As₂SSc₆Te₃ (#12) by DFT-r2SCAN => volume 22 Å³ per atom
Ag₂K₂Te₄Th (#12) by r2SCAN+rVV10 => volume 32 Å³ per atom